Relaxed structures from a DFT study of these cases:
- H2 adsorbed on a full inhibitor layer of 2,2,6,6-tetramethyl-3,5-heptanedione (enol) (bound by Hthd + OH* → C11H19O2* + H2O; 1.8 per nm²) on amorphous Al2O3 with 7.2 OH per nm²
- the reaction C11H19O2* + H2 → Hthd + H* at a full inhibitor layer of 2,2,6,6-tetramethyl-3,5-heptanedione (enol) (bound by Hthd + OH* → C11H19O2* + H2O; 1.8 per nm²) on amorphous Al2O3 with 7.2 OH per nm²

They can include metastable forms and reference structures, such as a clean host or a free molecule. Learned potentials proposed many of the starting structures, and made any amorphous part.

A slab (Al36C22H52O63), relaxed in r2SCAN+rVV10 with the first 52 atoms held:
173
Lattice="10.3634 0 0 -0.0736 10.699 0 0 0 32.5" pbc="T T F"
H 0.559 4.656 6
H 9.607 0.713 6.199
H 5.632 10.403 6.731
O 0.467 5.129 6.829
O 9.748 10.666 6.761
H 9.216 6.821 7.071
O 5.081 10.394 7.52
H 5.85 3.325 7.611
H 1.074 0.032 7.696
O 8.667 6.339 7.703
O 9.895 2.857 7.856
O 7.309 9.059 7.923
O 7.394 1.112 8.008
O 5.21 2.731 8.013
O 2.407 3.369 8.13
Al 9.449 4.684 8.081
Al 1.776 5.05 8.104
O 2.843 6.349 8.106
Al 8.641 10.293 8.097
O 1.708 0.529 8.281
Al 1.059 2.227 8.485
Al 5.694 1.061 8.626
O 7.882 4.029 8.639
O 9.609 8.793 8.656
Al 8.473 2.212 8.85
Al 5.698 9.097 8.78
Al 8.071 7.672 8.858
O 3.776 9.044 9.201
Al 3.864 3.176 9.336
O 0.419 4.942 9.326
O 9.387 0.712 9.424
Al 3.141 7.388 9.432
O 4.031 1.361 9.509
O 6.329 7.542 9.528
Al 2.936 10.63 9.5
O 5.972 10.427 9.972
Al 6.879 4.149 10.114
O 0.801 2.328 10.245
O 5.134 4.168 10.174
Al 10.305 8.272 10.16
O 1.593 7.613 10.329
O 9.011 7.104 10.36
O 7.605 2.534 10.503
O 2.728 4.054 10.619
Al 0.226 0.58 10.739
O 4.096 6.629 10.674
Al 0.954 4.024 10.781
O 1.936 10.629 10.955
O 7.274 5.504 11.122
Al 5.875 6.843 11.183
O 9.971 9.604 11.252
Al 4.009 4.947 11.604
Al 5.895 10.113 11.635
Al 8.886 5.929 11.696
O 10.061 4.577 11.932
Al 8.01 1.825 12.09
Al 2.001 7.279 12.089
O 9.721 1.297 12.223
O 6.393 8.441 12.167
O 4.394 10.506 12.492
O 6.874 0.563 12.579
O 2.497 5.664 12.585
O 5.235 5.969 12.62
O 4.539 3.559 12.747
O 0.297 7.453 12.7
Al 2.552 10.408 12.705
Al 10.107 9.146 12.896
O 2.737 8.546 13.08
O 7.626 3.137 13.165
O 2.357 1.412 13.35
O 8.649 5.936 13.512
O 0.864 10.255 13.563
Al 0.368 1.235 13.744
Al 3.513 2.604 13.82
Al 6.02 3.333 13.777
Al 9.725 4.371 13.803
Al 7.082 8.494 13.838
Al 5.354 0.246 14.003
O 8.828 8.665 13.969
O 0.428 2.978 14.096
Al 2.301 5.38 14.331
Al 5.15 6.13 14.322
O 5.075 1.908 14.497
H 1.283 3.267 14.544
Al 10.017 7.069 14.489
O 0.583 5.535 14.56
O 6.576 9.955 14.741
O 2.743 3.792 14.82
O 6.528 7.127 14.757
O 6.074 4.709 14.925
O 3.527 6.614 14.897
Al 2.85 8.344 14.947
O 3.809 10.001 14.917
O 9.396 1.044 15.024
Al 7.681 5.62 15.073
O 8.713 4.124 15.329
O 1.049 8.067 15.253
Al 8.036 10.629 15.569
H 3.708 10.34 15.816
O 8.865 6.758 15.939
Al 8.949 2.566 16.145
H 0.865 8.387 16.177
O 7.426 1.473 16.255
H 2.512 1.708 16.261
H 8.527 7.617 16.283
H 5.449 7.454 16.681
O 8.373 9.404 16.737
O 3.127 8.511 16.808
H 6.753 1.627 16.918
O 0.271 2.444 16.899
H 9.262 9.365 17.145
H 2.824 4.019 17.177
H 0.619 5.815 17.223
H 5.396 9.854 17.218
H 2.121 0.342 17.324
C 2.659 1.292 17.256
H 3.729 1.111 17.404
O 0.461 9.024 17.636
H 1.18 5.968 17.69
C 5.434 7.171 17.727
O 8.31 3.168 17.829
H 4.926 6.208 17.835
C 0.695 2.578 18.098
H 6.471 7.062 18.053
C 3.296 8.395 18.07
C 2.952 3.604 18.177
C 2.179 2.28 18.322
H 4.018 3.409 18.332
C 5.441 9.606 18.282
H 6.499 9.541 18.545
C 4.747 8.259 18.55
H 8.78 7.708 18.704
H 6.445 4.421 18.825
C 0.916 8.741 18.772
H 2.624 4.336 18.919
H 4.973 10.405 18.864
C 8.874 3.234 18.968
C 2.275 8.444 19.014
H 9 10.229 19.017
C 10.236 2.982 19.153
H 6.552 1.984 19.442
H 7.548 5.586 19.555
H 9.852 6.598 19.567
C 9.313 7.546 19.642
C 2.456 1.69 19.708
C 6.991 4.666 19.735
H 3.525 1.474 19.789
H 1.917 0.754 19.862
C 10.273 8.709 19.938
C 4.888 7.926 20.035
H 2.563 8.29 20.037
C 9.476 10.018 19.975
H 0.292 3.061 20.14
C 7.93 3.525 20.133
H 10.183 0.168 20.241
C 7.1 2.247 20.349
H 4.385 6.989 20.287
H 5.949 7.808 20.267
H 2.206 2.382 20.514
H 6.271 4.853 20.535
H 8.584 7.466 20.453
H 7.734 1.402 20.624
H 4.496 8.718 20.677
H 8.691 9.935 20.732
H 6.374 2.411 21.15
H 9.315 4.745 21.288
C 0.549 8.483 21.308
C 8.662 3.881 21.425
H 1.063 7.521 21.365
H 1.26 9.272 21.561
H 9.26 3.048 21.798
H 10.13 8.484 22.071
H 7.932 4.132 22.198

A slab (Al36C22H52O63), relaxed in r2SCAN+rVV10 with the first 52 atoms held:
173
Lattice="10.3634 0 0 -0.0736 10.699 0 0 0 32.5" pbc="T T F"
H 0.559 4.656 6
H 9.607 0.713 6.199
H 5.632 10.403 6.731
O 0.467 5.129 6.829
O 9.748 10.666 6.761
H 9.216 6.821 7.071
O 5.081 10.394 7.52
H 5.85 3.325 7.611
H 1.074 0.032 7.696
O 8.667 6.339 7.703
O 9.895 2.857 7.856
O 7.309 9.059 7.923
O 7.394 1.112 8.008
O 5.21 2.731 8.013
O 2.407 3.369 8.13
Al 9.449 4.684 8.081
Al 1.776 5.05 8.104
O 2.843 6.349 8.106
Al 8.641 10.293 8.097
O 1.708 0.529 8.281
Al 1.059 2.227 8.485
Al 5.694 1.061 8.626
O 7.882 4.029 8.639
O 9.609 8.793 8.656
Al 8.473 2.212 8.85
Al 5.698 9.097 8.78
Al 8.071 7.672 8.858
O 3.776 9.044 9.201
Al 3.864 3.176 9.336
O 0.419 4.942 9.326
O 9.387 0.712 9.424
Al 3.141 7.388 9.432
O 4.031 1.361 9.509
O 6.329 7.542 9.528
Al 2.936 10.63 9.5
O 5.972 10.427 9.972
Al 6.879 4.149 10.114
O 0.801 2.328 10.245
O 5.134 4.168 10.174
Al 10.305 8.272 10.16
O 1.593 7.613 10.329
O 9.011 7.104 10.36
O 7.605 2.534 10.503
O 2.728 4.054 10.619
Al 0.226 0.58 10.739
O 4.096 6.629 10.674
Al 0.954 4.024 10.781
O 1.936 10.629 10.955
O 7.274 5.504 11.122
Al 5.875 6.843 11.183
O 9.971 9.604 11.252
Al 4.009 4.947 11.604
Al 5.894 10.115 11.636
Al 8.886 5.929 11.696
O 10.06 4.578 11.93
Al 8.011 1.825 12.089
Al 2.002 7.28 12.092
O 9.722 1.297 12.223
O 6.391 8.443 12.168
O 4.393 10.503 12.5
O 6.876 0.562 12.576
O 2.497 5.664 12.583
O 5.235 5.967 12.618
O 4.54 3.556 12.747
O 0.299 7.454 12.702
Al 2.55 10.404 12.705
Al 10.106 9.146 12.896
O 2.734 8.546 13.089
O 7.628 3.137 13.165
O 2.36 1.405 13.356
O 8.649 5.936 13.51
O 0.861 10.254 13.564
Al 0.37 1.236 13.743
Al 3.517 2.6 13.822
Al 6.022 3.331 13.776
Al 9.725 4.372 13.801
Al 7.084 8.499 13.84
Al 5.353 0.24 14.012
O 8.83 8.661 13.968
O 0.432 2.981 14.086
Al 2.3 5.377 14.329
Al 5.15 6.129 14.32
O 5.079 1.905 14.5
H 1.286 3.268 14.54
Al 10.018 7.07 14.489
O 0.583 5.535 14.559
O 6.591 9.964 14.744
O 2.743 3.789 14.816
O 6.525 7.13 14.753
O 6.074 4.709 14.922
O 3.528 6.607 14.896
O 3.834 9.978 14.934
O 9.405 1.055 15.028
Al 2.853 8.335 14.96
Al 7.679 5.622 15.069
O 8.714 4.128 15.327
O 1.049 8.061 15.267
Al 8.049 10.639 15.575
O 8.861 6.757 15.937
H 3.775 10.272 15.853
H 2.461 1.604 16.249
Al 8.959 2.58 16.151
H 0.869 8.307 16.214
O 7.444 1.479 16.276
H 8.529 7.615 16.289
H 5.466 7.329 16.683
O 8.382 9.408 16.731
O 3.133 8.487 16.821
H 6.77 1.626 16.939
O 0.286 2.466 16.892
H 2.707 3.968 17.133
C 2.673 1.227 17.248
H 9.232 9.326 17.196
H 5.395 9.735 17.188
H 0.134 5.587 17.317
H 2.198 0.248 17.366
H 3.757 1.112 17.354
C 5.458 7.057 17.732
O 0.402 8.741 17.741
O 8.336 3.194 17.845
H 0.672 5.457 17.818
H 4.955 6.094 17.854
C 0.685 2.45 18.107
C 2.886 3.568 18.13
H 6.498 6.958 18.056
C 3.309 8.253 18.072
H 3.965 3.424 18.248
C 2.179 2.211 18.312
C 5.437 9.505 18.254
C 4.765 8.153 18.542
H 6.493 9.465 18.523
C 0.911 8.378 18.824
H 4.951 10.305 18.821
H 2.553 4.29 18.881
H 8.626 7.628 18.914
C 8.856 3.052 18.998
H 6.685 4.653 19.007
C 2.295 8.145 19.01
H 6.305 2.184 19.169
C 10.19 2.678 19.187
H 8.688 9.344 19.292
C 2.511 1.654 19.697
C 8.907 8.35 19.683
H 3.588 1.474 19.752
H 2.005 0.706 19.882
C 7.193 4.624 19.97
H 7.903 5.453 20.007
H 0.028 6.032 19.969
C 4.923 7.836 20.03
H 2.598 7.914 20.016
C 6.862 2.145 20.108
C 0.01 8.21 20.067
H 7.335 1.163 20.191
H 0.217 2.605 20.187
C 7.901 3.279 20.168
H 4.463 6.88 20.29
H 5.987 7.764 20.259
H 2.261 2.354 20.497
H 8.285 8.184 20.566
C 0.23 6.824 20.693
H 4.497 8.616 20.665
H 0.156 10.292 20.684
H 6.452 4.773 20.759
H 6.148 2.253 20.929
H 1.247 6.691 21.065
C 0.354 9.299 21.095
H 1.4 9.257 21.404
C 8.596 3.256 21.528
H 9.909 6.699 21.537
H 9.371 4.022 21.593
H 9.047 2.284 21.738
H 10.094 9.172 21.984
H 7.862 3.455 22.311

A slab (Al36C22H50O63), relaxed in r2SCAN+rVV10 with the first 52 atoms held:
171
Lattice="10.3634 0 0 -0.0736 10.699 0 0 0 32.5" pbc="T T F"
H 0.559 4.656 6
H 9.607 0.713 6.199
H 5.632 10.403 6.731
O 0.467 5.129 6.829
O 9.748 10.666 6.761
H 9.216 6.821 7.071
O 5.081 10.394 7.52
H 5.85 3.325 7.611
H 1.074 0.032 7.696
O 8.667 6.339 7.703
O 9.895 2.857 7.856
O 7.309 9.059 7.923
O 7.394 1.112 8.008
O 5.21 2.731 8.013
O 2.407 3.369 8.13
Al 9.449 4.684 8.081
Al 1.776 5.05 8.104
O 2.843 6.349 8.106
Al 8.641 10.293 8.097
O 1.708 0.529 8.281
Al 1.059 2.227 8.485
Al 5.694 1.061 8.626
O 7.882 4.029 8.639
O 9.609 8.793 8.656
Al 8.473 2.212 8.85
Al 5.698 9.097 8.78
Al 8.071 7.672 8.858
O 3.776 9.044 9.201
Al 3.864 3.176 9.336
O 0.419 4.942 9.326
O 9.387 0.712 9.424
Al 3.141 7.388 9.432
O 4.031 1.361 9.509
O 6.329 7.542 9.528
Al 2.936 10.63 9.5
O 5.972 10.427 9.972
Al 6.879 4.149 10.114
O 0.801 2.328 10.245
O 5.134 4.168 10.174
Al 10.305 8.272 10.16
O 1.593 7.613 10.329
O 9.011 7.104 10.36
O 7.605 2.534 10.503
O 2.728 4.054 10.619
Al 0.226 0.58 10.739
O 4.096 6.629 10.674
Al 0.954 4.024 10.781
O 1.936 10.629 10.955
O 7.274 5.504 11.122
Al 5.875 6.843 11.183
O 9.971 9.604 11.252
Al 4.009 4.947 11.604
Al 5.895 10.113 11.634
Al 8.886 5.929 11.697
O 10.064 4.579 11.935
Al 8.009 1.825 12.09
Al 2.001 7.282 12.09
O 9.72 1.298 12.222
O 6.393 8.44 12.163
O 4.394 10.506 12.49
O 6.876 0.559 12.581
O 2.497 5.668 12.583
O 5.234 5.969 12.62
O 4.538 3.56 12.744
O 0.298 7.456 12.707
Al 2.552 10.41 12.705
Al 10.106 9.148 12.898
O 2.739 8.548 13.081
O 7.618 3.136 13.162
O 2.353 1.415 13.345
O 8.655 5.94 13.513
O 0.864 10.256 13.564
Al 0.366 1.236 13.743
Al 3.511 2.605 13.816
Al 6.016 3.334 13.777
Al 9.733 4.377 13.808
Al 7.082 8.493 13.833
Al 5.352 0.248 14.001
O 8.826 8.676 13.974
O 0.429 2.979 14.098
Al 2.305 5.384 14.329
Al 5.15 6.131 14.323
O 5.07 1.909 14.496
H 1.286 3.268 14.543
Al 10.023 7.071 14.5
O 0.589 5.538 14.57
O 6.532 7.123 14.749
O 6.567 9.946 14.738
O 2.744 3.795 14.814
O 6.071 4.709 14.927
O 3.529 6.618 14.899
Al 2.852 8.351 14.947
O 3.797 10.018 14.911
O 9.39 1.043 15.018
Al 7.681 5.621 15.071
O 8.709 4.124 15.32
O 1.052 8.068 15.262
Al 8.032 10.621 15.558
H 3.689 10.361 15.808
O 8.864 6.759 15.942
Al 8.924 2.563 16.132
O 7.407 1.467 16.226
H 0.868 8.403 16.183
H 2.485 1.769 16.297
H 8.523 7.617 16.285
H 5.514 7.613 16.652
O 8.365 9.411 16.743
O 3.139 8.532 16.803
H 6.727 1.622 16.882
O 0.231 2.45 16.911
H 2.655 4.135 17.13
H 9.256 9.375 17.146
C 2.672 1.406 17.306
H 5.349 9.971 17.298
H 2.198 0.426 17.422
H 3.752 1.301 17.444
O 0.467 9.032 17.63
H 5.014 6.292 17.73
C 5.491 7.276 17.683
O 8.251 3.165 17.806
H 6.527 7.183 18.017
C 0.641 2.616 18.111
C 2.813 3.771 18.145
C 3.306 8.402 18.064
C 2.135 2.401 18.34
H 3.892 3.663 18.3
C 5.401 9.677 18.349
C 4.757 8.294 18.55
H 6.46 9.637 18.615
H 8.772 7.72 18.685
H 6.382 4.437 18.766
C 0.922 8.729 18.761
H 2.433 4.505 18.86
C 8.798 3.238 18.952
C 2.279 8.427 19.003
H 9.012 10.225 19.027
H 4.901 10.431 18.964
C 10.16 3.005 19.155
H 6.454 2.001 19.379
H 7.466 5.594 19.538
H 9.853 6.586 19.506
C 9.316 7.532 19.612
C 2.452 1.875 19.743
C 6.905 4.671 19.693
H 3.531 1.723 19.824
H 1.965 0.915 19.93
C 10.28 8.687 19.926
C 4.895 7.895 20.02
H 2.565 8.259 20.025
C 9.493 10.003 19.98
H 0.205 3.099 20.146
C 7.834 3.524 20.101
H 10.212 0.144 20.245
H 4.407 6.939 20.223
C 6.998 2.246 20.293
H 5.957 7.784 20.253
H 8.594 7.43 20.428
H 2.165 2.576 20.528
H 6.166 4.849 20.478
H 7.628 1.394 20.557
H 4.485 8.648 20.696
H 8.714 9.923 20.744
H 6.27 2.4 21.093
H 9.197 4.738 21.289
H 1.063 7.474 21.338
C 0.553 8.439 21.294
C 8.542 3.873 21.409
H 1.268 9.222 21.558
H 9.133 3.037 21.788
H 10.134 8.435 22.057
H 7.797 4.12 22.167

A slab (Al36C11H32O61), relaxed in r2SCAN+rVV10 with the first 52 atoms held:
140
Lattice="10.3634 0 0 -0.0736 10.699 0 0 0 32.5" pbc="T T F"
H 0.559 4.656 6
H 9.607 0.713 6.199
H 5.632 10.403 6.731
O 0.467 5.129 6.829
O 9.748 10.666 6.761
H 9.216 6.821 7.071
O 5.081 10.394 7.52
H 5.85 3.325 7.611
H 1.074 0.032 7.696
O 8.667 6.339 7.703
O 9.895 2.857 7.856
O 7.309 9.059 7.923
O 7.394 1.112 8.008
O 5.21 2.731 8.013
O 2.407 3.369 8.13
Al 9.449 4.684 8.081
Al 1.776 5.05 8.104
O 2.843 6.349 8.106
Al 8.641 10.293 8.097
O 1.708 0.529 8.281
Al 1.059 2.227 8.485
Al 5.694 1.061 8.626
O 7.882 4.029 8.639
O 9.609 8.793 8.656
Al 8.473 2.212 8.85
Al 5.698 9.097 8.78
Al 8.071 7.672 8.858
O 3.776 9.044 9.201
Al 3.864 3.176 9.336
O 0.419 4.942 9.326
O 9.387 0.712 9.424
Al 3.141 7.388 9.432
O 4.031 1.361 9.509
O 6.329 7.542 9.528
Al 2.936 10.63 9.5
O 5.972 10.427 9.972
Al 6.879 4.149 10.114
O 0.801 2.328 10.245
O 5.134 4.168 10.174
Al 10.305 8.272 10.16
O 1.593 7.613 10.329
O 9.011 7.104 10.36
O 7.605 2.534 10.503
O 2.728 4.054 10.619
Al 0.226 0.58 10.739
O 4.096 6.629 10.674
Al 0.954 4.024 10.781
O 1.936 10.629 10.955
O 7.274 5.504 11.122
Al 5.875 6.843 11.183
O 9.971 9.604 11.252
Al 4.009 4.947 11.604
Al 5.882 10.118 11.638
Al 8.891 5.931 11.704
O 10.064 4.549 11.958
Al 8.007 1.82 12.091
Al 1.998 7.271 12.088
O 9.737 1.327 12.215
O 6.372 8.451 12.182
O 4.379 10.527 12.499
O 6.872 0.558 12.573
O 2.487 5.653 12.581
O 5.236 5.965 12.614
O 0.287 7.432 12.681
Al 2.543 10.396 12.695
O 4.511 3.566 12.768
Al 10.099 9.125 12.894
O 2.744 8.536 13.073
O 7.612 3.118 13.18
O 2.301 1.431 13.325
O 8.627 5.931 13.508
O 0.874 10.228 13.539
Al 0.385 1.206 13.72
Al 3.481 2.598 13.827
Al 6.003 3.336 13.79
Al 9.694 4.38 13.823
Al 7.072 8.518 13.859
Al 5.333 0.247 14.019
O 8.82 8.628 13.95
Al 2.276 5.367 14.329
Al 5.134 6.143 14.314
O 0.307 2.917 14.355
O 5.049 1.91 14.506
Al 9.996 7.066 14.494
O 0.559 5.524 14.55
H 1.249 3.254 14.672
O 2.631 3.748 14.805
O 6.496 7.15 14.77
O 6.576 9.993 14.766
O 9.392 0.923 14.944
O 6.046 4.722 14.919
O 3.506 6.589 14.885
Al 2.834 8.327 14.947
O 3.803 9.998 14.92
Al 7.651 5.638 15.08
O 1.038 8.047 15.236
O 8.655 4.143 15.337
Al 8.006 10.66 15.648
Al 9.163 2.522 15.883
O 8.843 6.763 15.934
H 3.776 10.241 15.856
H 0.852 8.352 16.178
O 7.565 1.58 16.331
H 8.515 7.62 16.293
H 5.384 7.099 16.805
O 3.143 8.484 16.781
O 8.348 9.39 16.751
H 6.896 1.801 16.979
H 5.479 9.543 17.071
H 10.053 2.543 17.194
H 9.239 9.33 17.156
O 0.422 8.885 17.58
C 5.376 6.958 17.881
C 3.267 8.272 18.044
H 4.855 6.027 18.118
H 6.413 6.876 18.219
C 5.43 9.452 18.156
H 6.458 9.436 18.518
C 4.705 8.157 18.559
H 4.919 10.324 18.577
H 8.601 7.855 18.663
C 0.869 8.569 18.711
C 2.219 8.226 18.949
H 9.14 10.296 19.031
H 9.537 6.586 19.467
C 9.129 7.594 19.578
C 10.241 8.612 19.884
H 2.485 8.018 19.968
C 9.645 10.026 19.957
C 4.816 7.988 20.073
H 0.132 0.07 20.153
H 5.873 7.928 20.34
H 4.337 7.069 20.417
H 8.412 7.583 20.403
H 4.384 8.832 20.613
H 8.918 10.072 20.772
C 0.498 8.267 21.238
H 0.914 7.258 21.251
H 1.283 8.973 21.519
H 10.087 8.314 22.006

A molecule (C11H20O2), relaxed in r2SCAN+rVV10:
33
C11H20O2
C -3.458 0.835 -0.357
C -2.547 -0.125 0.422
C -3.24 -1.488 0.56
C -2.263 0.449 1.808
C -1.289 -0.333 -0.417
O -1.439 -0.822 -1.567
C 0.008 0.012 0.063
C 1.106 -0.188 -0.748
O 0.961 -0.696 -1.948
C 2.535 0.137 -0.378
C 2.651 0.718 1.028
C 3.068 1.154 -1.401
C 3.358 -1.158 -0.47
H -4.398 0.97 0.182
H -3.674 0.437 -1.348
H -2.988 1.814 -0.473
H -2.615 -2.191 1.115
H -3.447 -1.912 -0.422
H -4.182 -1.369 1.1
H -1.623 -0.211 2.396
H -3.204 0.567 2.35
H -1.79 1.431 1.75
H 0.136 0.427 1.046
H 2.295 0.017 1.785
H 3.699 0.935 1.242
H 2.091 1.65 1.127
H 4.111 1.384 -1.176
H 3.008 0.755 -2.412
H 2.496 2.083 -1.361
H 4.403 -0.942 -0.242
H 3.298 -1.587 -1.469
H 2.998 -1.9 0.247
H -0.067 -0.853 -2.034
